Simulation summary

GGA-PBEsol predicts that Sr₂O₅I (C2, No. 5) has an enthalpy of formation of -1.8 eV/atom.
SCAN+rVV10 gives MnGe₂SeTe₂ (P3m1, No. 156) (remark: not the ground state) a V/N of 24 Å^3/atom.